Within PBE, orthorhombic IrAsS (Pca21) is found to have a density ρ of 9.96 g/cm³, a formation energy with respect to competing phases of -139 meV/atom and a cohesive energy (E_coh) of 5.03 eV per atom. When IrAsS (pyrite-type derivative) is measured, the density is 10.23 g/cm³ (298 K, X-ray density).
Within r²SCAN+rVV10, monoclinic PdPt2I6 (P21/c) is found to have a density ρ of 7.04 g/cm³ and a cohesive energy (E_coh) of 3.00 eV per atom.
trigonal SrCaLa (P-3m1) was studied in r2SCAN, where its density ρ equals 3.24 g/cm³, its cohesive energy (E_coh) equals 2.59 eV per atom and its total DOS at the Fermi energy equals 0.56 per eV per atom.
KNb3O6 (Immm) was studied in r2SCAN, where its density ρ equals 5.49 g/cm³, its cohesive energy (E_coh) equals 6.39 eV per atom and its total DOS at the Fermi energy equals 0.193 per eV per atom.
monoclinic ordered Cs0.75Rb0.25Sn (Cc) was studied in r2SCAN, where its density ρ equals 4.13 g/cm³, its formation energy with respect to competing phases equals 10 meV/atom and its cohesive energy (E_coh) equals 2.38 eV per atom.
Within r2SCAN, hexagonal Li3N (P6/mmm) is found to have a density ρ of 1.33 g/cm³, a formation energy with respect to competing phases of -252 meV/atom and a cohesive energy (E_coh) of 2.83 eV per atom. Experiment gives it a density of 1.27 g/cm³.
Within r²SCAN+rVV10, trigonal CsRb2As (P-3m1) is found to have a density ρ of 3.64 g/cm³, a formation energy with respect to competing phases of 7 meV/atom and a cohesive energy (E_coh) of 1.81 eV per atom.
cubic V3Al (Fm-3m) was studied in PBE, where its density ρ equals 5.29 g/cm³, its formation energy with respect to competing phases equals 12 meV/atom, its cohesive energy (E_coh) equals 5.02 eV per atom and its total DOS at the Fermi energy equals 0.08 per eV per atom.
tetragonal BeFe4S5 (P4/n) was studied in r²SCAN+rVV10, where its density ρ equals 3.60 g/cm³, its formation energy with respect to competing phases equals 104 meV/atom and its cohesive energy (E_coh) equals 4.47 eV per atom.
cubic SrCaCuH6 (F-43m) was studied in r2SCAN, where its density ρ equals 3.45 g/cm³, its cohesive energy (E_coh) equals 2.76 eV per atom and its total DOS at the Fermi energy equals 0.317 per eV per atom.
Within r²SCAN+rVV10, rhombohedral Na3VO4·3H2O (R3) is found to have a density ρ of 2.54 g/cm³, a formation energy with respect to competing phases of -28 meV/atom and a cohesive energy (E_coh) of 4.19 eV per atom.
Within LDA, monoclinic SbAs3Se6 (P21) is found to have a density ρ of 5.81 g/cm³ and a total DOS at the Fermi energy of 0.02 per eV per atom.